BaSn2S5 [Pccn] was studied in r2SCAN, where its formation energy equals -1.02 eV per atom.
CsSbSe2 [P21/c] was studied in SCAN, where its formation energy equals -0.79 eV per atom.
CaIrO3 [Cmcm] was studied in r2SCAN, where its formation energy equals -1.90 eV per atom.
When CdO (Fm-3m) is measured, the formation enthalpy is -258.4 kJ/mol (cubic, 298 K). Within HSE06, CdO [Fm-3m] is found to have a formation energy of -1.03 eV per atom.